DFT results

| Formula | Method | Remark | Result | experimental value |
|---|---|---|---|---|
| Cd2SeTe(110)–Sc5Pb3 interface | r2SCAN with HSE06 band edges | this method failed its lab check | electron Schottky barrier -0.50 eV; hole Schottky barrier 1.60 eV | - |
| C2/c Ta2O5(100) on Pnma YFeO3(110) | r2SCAN+rVV10 with HSE06 band edges | - | valence-band edge of Ta2O5 above that of YFeO3 -0.34 eV; conduction-band edge of Ta2O5 above that of YFeO3 0.72 eV | - |
| TiAl3(101)/rhombohedral InSe(0001) | r2SCAN+rVV10 with HSE06 band edges | this method failed a lab check: a barrier's change between two metals on one substrate | electron Schottky barrier 0.61 eV; hole Schottky barrier 0.52 eV | - |
| Mo2N(001)/Co(0001) interface | r2SCAN+rVV10 | - | interfacial distance 2.14 Å | - |
| ZnO(11−20)/Ru(0001) interface | r2SCAN+rVV10 with HSE06 band edges | - | electron Schottky barrier 0.26 eV | Ru on ZnO: Schottky barrier for electrons 0.92 eV ((0001) face, organic clean, air exposed; ideality factor 1.0, I-V) |
| F-43m CuBr(110) on P-4m2 AlInAs2(112) [zincblende (110)], fit 2 | r2SCAN+rVV10 | this method missed its lab check | valence-band edge of CuBr above that of AlInAs2 0.26 eV; conduction-band edge of CuBr above that of AlInAs2 -0.01 eV | - |
| R-3m SrCN2(11-20) on Pnma Ca2Si(100) | r2SCAN+rVV10 | - | work of separation 0.91 J/m2; smallest cross-interface atomic separation 2.30 Å; interface dipole barrier -0.68 eV | - |
| LaZn(110) on ScAl3N4(010) [wurtzite (11-20)] | r2SCAN+rVV10 | - | smallest cross-interface atomic separation 2.08 Å; interface dipole barrier 0.17 eV | - |
| Fd-3m LaRh2(100) on Pnma Ir3Si4(100) | r2SCAN+rVV10 | - | work of separation 4.13 J/m2; smallest cross-interface atomic separation 2.26 Å; work function of LaRh2 minus that of Ir3Si4 -0.68 eV | - |
| diamond(111)–TiSi interface | r2SCAN with HSE06 band edges | this method failed its lab check | electron Schottky barrier 3.91 eV; hole Schottky barrier 1.39 eV | - |
| AlGaN2(0001)–MgAu interface | DFT (r2SCAN) | - | interfacial energy σ 1.28 J/m2 | - |
| Pb(100)/BaSiF6(10-10) | r2SCAN+rVV10 with HSE06 band edges | this method failed a lab check: a barrier's change between two metals on one substrate | electron Schottky barrier 3.57 eV; hole Schottky barrier 6.75 eV | - |
| La2Hf2O7(110) on Rh(110) | r2SCAN+rVV10 | an idealized interface; this method failed its lab check | inverse interfacial capacitance density in the static limit 2.9 m²/F; extra SiO₂-equivalent thickness with electronic and lattice screening 1.0 Å | - |
| Sn(100) on SrF2(111) (fluorite structure) | r2SCAN+rVV10 | - | interfacial distance 2.84 Å | - |
| Sr-terminated SrHfO3(101)/AgMg(110) interface | r2SCAN+rVV10 with HSE06 band edges | - | electron Schottky barrier 2.69 eV | - |
| InGaAs2(100) [zincblende (110)]/CuInTe2(001) | r2SCAN+rVV10 with HSE06 band edges | - | valence-band edge of InGaAs2 above that of CuInTe2 -0.22 eV; conduction-band edge of InGaAs2 above that of CuInTe2 -0.49 eV | - |